[harmonic transition-state theory on RPBE//rev-vdW-DF2] scission of surface-bound CH3N(CH)CH into surface-bound CH3NCH and CH on the Al/Rh termination of RhAl(110): log10 of the forward rate constant in s⁻¹ at 200 °C = 3.3, log10 of the forward rate constant in s⁻¹ at 300 °C = 5.1, log10 of the forward rate constant in s⁻¹ at 400 °C = 6.4, log₁₀(k_−1/s⁻¹), reverse step, per site with θ = 1 for each reacting adsorbate, T = 300 °C = 4.4
[harmonic transition-state theory on r2SCAN+rVV10//rev-vdW-DF2] elementary step cyclo[CCCH2CH2CCCH2CH2]* + O* -> cyclo[CCCH2CH2CCCH2CH]* + OH* on the Ir(211) surface (remark: the same calculation in rev-vdW-DF2 missed its lab check on barriers): 200 °C forward rate constant per site at unit coverages, log10(k/s⁻¹) = -3.3, 300 °C forward rate constant per site at unit coverages, log10(k/s⁻¹) = -0.4, 400 °C forward rate constant per site at unit coverages, log10(k/s⁻¹) = 1.6, log₁₀(k_−1/s⁻¹), reverse step, per site with θ = 1 for each reacting adsorbate, T = 300 °C = -2.7
[harmonic transition-state theory on RPBE//rev-vdW-DF2] Cl atom transfer from adsorbed WOCl2 to the Si-terminated (112) surface of tetragonal WSi2, leaving WOCl*: log10 of the forward rate constant in s⁻¹ at 200 °C = 12.5, log10 of the forward rate constant in s⁻¹ at 300 °C = 12.6, log10 of the forward rate constant in s⁻¹ at 400 °C = 12.6, log₁₀(k_−1/s⁻¹), reverse step, per site with θ = 1 for each reacting adsorbate, T = 300 °C = 0.5
[harmonic transition-state theory on optB88-vdW//rev-vdW-DF2] the reaction CHC* → CH* + C* on Mo(110) precovered with 6.2 O per nm², 1.12 nm² cell (remark: the same calculation in rev-vdW-DF2 missed its lab check on clean surfaces' barriers): log10 of the forward rate constant in s⁻¹ at 200 °C = -1.1, log10 of the forward rate constant in s⁻¹ at 300 °C = 1.4, log10 of the forward rate constant in s⁻¹ at 400 °C = 3.2
[harmonic transition-state theory on RPBE//rev-vdW-DF2] MoCl5_ads + H_ads → MoCl4_ads + HCl_ads on Mo2N(001) (β phase, Mo/N-terminated) (remark: only an estimate, as no saddle converged; further bonds break past the saddle): 200 °C forward rate constant per site at unit coverages, log10(k/s⁻¹) = -6.3, 300 °C forward rate constant per site at unit coverages, log10(k/s⁻¹) = -2.6, 400 °C forward rate constant per site at unit coverages, log10(k/s⁻¹) = 0.0, log₁₀(k_−1/s⁻¹), reverse step, per site with θ = 1 for each reacting adsorbate, T = 300 °C = 5.0
[harmonic transition-state theory on r2SCAN+rVV10//rev-vdW-DF2] formation of cyclo[CH2CH2CH2CH2CHCH]* and H* from cyclo[CH2CH2CH2CH2CH2CH]* on the Co(0001) facet (remark: the same calculation in rev-vdW-DF2 missed its lab check on barriers): log10 of the forward rate constant in s⁻¹ at 200 °C = 11.2, log10 of the forward rate constant in s⁻¹ at 300 °C = 11.5, log10 of the forward rate constant in s⁻¹ at 400 °C = 11.8, log₁₀(k_−1/s⁻¹), reverse step, per site with θ = 1 for each reacting adsorbate, T = 300 °C = 6.4
[harmonic transition-state theory on RPBE//rev-vdW-DF2] CH3CH(OH)CH2NCH2* → CH3CH(O)CH2NCH2* + H* step on the Ni-terminated δ-Ni2Si(100) slab (axes b < a < c): log10 of the forward rate constant in s⁻¹ at 200 °C = 0.6, log10 of the forward rate constant in s⁻¹ at 300 °C = 2.5, log10 of the forward rate constant in s⁻¹ at 400 °C = 3.9, log₁₀(k_−1/s⁻¹), reverse step, per site with θ = 1 for each reacting adsorbate, T = 300 °C = -0.6, log10 of the fraction of gas-phase collisions with the surface that lead to reaction at 300 °C = -9.7
[harmonic transition-state theory on optB88-vdW//rev-vdW-DF2] reaction Co(CH3C(O)CHC(CH2)O)(acac)2* → Co(acac)2* + CH3C(O)CHC(CH2)O* on Al/Co-terminated CoAl(110), acac: acetylacetonate (remark: the same calculation in rev-vdW-DF2 missed its lab check on barriers; close to its periodic image, so may depend on the cell's size; no saddle was found on the path): log10 of the forward rate constant in s⁻¹ at 200 °C = 11.7, log10 of the forward rate constant in s⁻¹ at 300 °C = 12.2, log10 of the forward rate constant in s⁻¹ at 400 °C = 12.5, log₁₀(k_−1/s⁻¹), reverse step, per site with θ = 1 for each reacting adsorbate, T = 300 °C = 7.7
[harmonic transition-state theory on RPBE//rev-vdW-DF2] reaction Ru(chd)(CO)3* → Ru(cyclo[CH2CHCHCHCHCH])(CO)3* + H* on Ru(10-11), chd: 1,3-cyclohexadiene: log10 of the forward rate constant in s⁻¹ at 200 °C = 9.9, log10 of the forward rate constant in s⁻¹ at 300 °C = 10.4, log10 of the forward rate constant in s⁻¹ at 400 °C = 10.8, log₁₀(k_−1/s⁻¹), reverse step, per site with θ = 1 for each reacting adsorbate, T = 300 °C = 6.3, log10 of the fraction of gas-phase collisions with the surface that lead to reaction at 300 °C = 0.0
[harmonic transition-state theory on optB88-vdW//rev-vdW-DF2] scission of surface-bound CCCCC into surface-bound CCC and C2 on the Al/Ir termination of IrAl(110) (remark: the same calculation in rev-vdW-DF2 missed its lab check on barriers): log10 of the forward rate constant in s⁻¹ at 200 °C = -0.8, log10 of the forward rate constant in s⁻¹ at 300 °C = 1.5, log10 of the forward rate constant in s⁻¹ at 400 °C = 3.1, log₁₀(k_−1/s⁻¹), reverse step, per site with θ = 1 for each reacting adsorbate, T = 300 °C = 1.3
[harmonic transition-state theory on r2SCAN+rVV10//rev-vdW-DF2] surface reaction TaI2(ads) + H(ads) → TaI(ads) + HI(ads) on N-terminated ε-TaN(10-11) (remark: the same calculation in rev-vdW-DF2 missed its lab check on barriers; no saddle, and the path may rise further): 200 °C forward rate constant per site at unit coverages, log10(k/s⁻¹) = -19.3, 300 °C forward rate constant per site at unit coverages, log10(k/s⁻¹) = -13.6, 400 °C forward rate constant per site at unit coverages, log10(k/s⁻¹) = -9.5, log₁₀(k_−1/s⁻¹), reverse step, per site with θ = 1 for each reacting adsorbate, T = 300 °C = 7.3
[harmonic transition-state theory on rev-vdW-DF2] reaction NH* + O* → OH* + N* on N/Ti-terminated TiN(100) (remark: this method missed its lab check on barriers): 200 °C forward rate constant per site at unit coverages, log10(k/s⁻¹) = 0.7, 300 °C forward rate constant per site at unit coverages, log10(k/s⁻¹) = 2.7, 400 °C forward rate constant per site at unit coverages, log10(k/s⁻¹) = 4.0, log₁₀(k_−1/s⁻¹), reverse step, per site with θ = 1 for each reacting adsorbate, T = 300 °C = 10.6
[harmonic transition-state theory on r2SCAN+rVV10//rev-vdW-DF2] reaction ZrBr3* → ZrBr2* + Br* on Si-terminated ZrSi2(021) (axes c < a < b) (remark: the same calculation in rev-vdW-DF2 missed its lab check on barriers): log10 of the forward rate constant in s⁻¹ at 200 °C = 4.6, log10 of the forward rate constant in s⁻¹ at 300 °C = 6.0, log10 of the forward rate constant in s⁻¹ at 400 °C = 7.0, log₁₀(k_−1/s⁻¹), reverse step, per site with θ = 1 for each reacting adsorbate, T = 300 °C = 4.7
[harmonic transition-state theory on rev-vdW-DF2] elementary step cyclo[CH2CH2CH2CH2CH]_ads → cyclo[CH2CH2CH2CHCH]_ads + H_ads at the Al-terminated Al3Ti(110) surface (remark: this method missed its lab check on barriers): log10 of the forward rate constant in s⁻¹ at 200 °C = 3.5, log10 of the forward rate constant in s⁻¹ at 300 °C = 5.1, log10 of the forward rate constant in s⁻¹ at 400 °C = 6.3, log₁₀(k_−1/s⁻¹), reverse step, per site with θ = 1 for each reacting adsorbate, T = 300 °C = 6.4
[harmonic transition-state theory on r2SCAN+rVV10//rev-vdW-DF2] AlH(CH3)Br(a) → Al(CH3)Br(a) + H(a) on the Al-terminated (110) face of Al3Ta (remark: the same calculation in rev-vdW-DF2 missed its lab check on barriers): log10 of the forward rate constant in s⁻¹ at 200 °C = 6.3, log10 of the forward rate constant in s⁻¹ at 300 °C = 7.7, log10 of the forward rate constant in s⁻¹ at 400 °C = 8.6, log10 of the fraction of gas-phase collisions with the surface that lead to reaction at 300 °C = 0.0
[harmonic transition-state theory on RPBE//rev-vdW-DF2] elementary step SiHBr2* → SiBr2* + H* on Si-terminated MoSi2(10-11) (hexagonal phase) (remark: the surface itself rearranges; no saddle, as the path falls straight to the products): log10 of the forward rate constant in s⁻¹ at 200 °C = 13.0, log10 of the forward rate constant in s⁻¹ at 300 °C = 13.1, log10 of the forward rate constant in s⁻¹ at 400 °C = 13.1
[harmonic transition-state theory on rev-vdW-DF2] decomposition of CH3NH* into CH3N* and H* over Ni/Si-terminated NiSi(010) (lattice constants ordered b < a < c) (remark: this method missed its lab check on barriers): log10 of the forward rate constant in s⁻¹ at 200 °C = 4.3, log10 of the forward rate constant in s⁻¹ at 300 °C = 5.9, log10 of the forward rate constant in s⁻¹ at 400 °C = 7.1, log₁₀(k_−1/s⁻¹), reverse step, per site with θ = 1 for each reacting adsorbate, T = 300 °C = 2.4
[harmonic transition-state theory on optB88-vdW//rev-vdW-DF2] dehydrogenation of NH3* to NH2* by adsorbed N,N'-dimethylacetamidinate to form the adsorbed amidine on Rh(111), HMe-amd: N,N'-dimethylacetamidine, Me-amd: N,N'-dimethylacetamidinate (remark: the same calculation in rev-vdW-DF2 missed its lab check on barriers): 200 °C forward rate constant per site at unit coverages, log10(k/s⁻¹) = 4.0, 300 °C forward rate constant per site at unit coverages, log10(k/s⁻¹) = 5.1, 400 °C forward rate constant per site at unit coverages, log10(k/s⁻¹) = 5.8, log₁₀(k_−1/s⁻¹), reverse step, per site with θ = 1 for each reacting adsorbate, T = 300 °C = 10.0
[harmonic transition-state theory on r2SCAN+rVV10//rev-vdW-DF2] bond-breaking step that turns adsorbed SiHCl2 into adsorbed SiCl2 plus hydrogen adatom on Co/Si-terminated CoSi(100) (remark: the same calculation in rev-vdW-DF2 missed its lab check on barriers; the slab's lower magnetic state isn't used): log10 of the forward rate constant in s⁻¹ at 200 °C = 10.1, log10 of the forward rate constant in s⁻¹ at 300 °C = 10.7, log10 of the forward rate constant in s⁻¹ at 400 °C = 11.2
[harmonic transition-state theory on RPBE//rev-vdW-DF2] the reaction SiBr2N(CH3)2* → SiBrN(CH3)2* + Br* on Si-terminated TaSi2(10-12): log10 of the forward rate constant in s⁻¹ at 200 °C = 9.5, log10 of the forward rate constant in s⁻¹ at 300 °C = 10.1, log10 of the forward rate constant in s⁻¹ at 400 °C = 10.5, log₁₀(k_−1/s⁻¹), reverse step, per site with θ = 1 for each reacting adsorbate, T = 300 °C = 8.0
[harmonic transition-state theory on optB88-vdW//rev-vdW-DF2] surface reaction AlH(CH3)Br* → Al(CH3)Br* + H* on the Al-terminated γ-TiAl(110) surface (remark: the same calculation in rev-vdW-DF2 missed its lab check on barriers): log10 of the forward rate constant in s⁻¹ at 200 °C = 13.0, log10 of the forward rate constant in s⁻¹ at 300 °C = 13.1, log10 of the forward rate constant in s⁻¹ at 400 °C = 13.1, log₁₀(k_−1/s⁻¹), reverse step, per site with θ = 1 for each reacting adsorbate, T = 300 °C = 8.9, log10 of the fraction of gas-phase collisions with the surface that lead to reaction at 300 °C = 0.0
[harmonic transition-state theory on rev-vdW-DF2] the reaction CH3CH2CH2CH2* → CH3CH2CH2CH* + H* on Ni(111) (remark: this method missed its lab check on barriers): log10 of the forward rate constant in s⁻¹ at 200 °C = 9.2, log10 of the forward rate constant in s⁻¹ at 300 °C = 9.9, log10 of the forward rate constant in s⁻¹ at 400 °C = 10.4, log₁₀(k_−1/s⁻¹), reverse step, per site with θ = 1 for each reacting adsorbate, T = 300 °C = 7.4
[harmonic transition-state theory on r2SCAN+rVV10//rev-vdW-DF2] CH2CCH(a) → CHCCH(a) + H(a) on the Al-terminated (100) face of RuAl (remark: the same calculation in rev-vdW-DF2 missed its lab check on barriers): log10 of the forward rate constant in s⁻¹ at 200 °C = -1.1, log10 of the forward rate constant in s⁻¹ at 300 °C = 1.4, log10 of the forward rate constant in s⁻¹ at 400 °C = 3.2, log₁₀(k_−1/s⁻¹), reverse step, per site with θ = 1 for each reacting adsorbate, T = 300 °C = 6.8
[harmonic transition-state theory on optB88-vdW//rev-vdW-DF2] dissociation of adsorbed CF2 into adsorbed CF and F on Cu(111) (remark: the same calculation in rev-vdW-DF2 missed its lab check on barriers): log10 of the forward rate constant in s⁻¹ at 200 °C = 6.3, log10 of the forward rate constant in s⁻¹ at 300 °C = 7.5, log10 of the forward rate constant in s⁻¹ at 400 °C = 8.4, log₁₀(k_−1/s⁻¹), reverse step, per site with θ = 1 for each reacting adsorbate, T = 300 °C = 4.8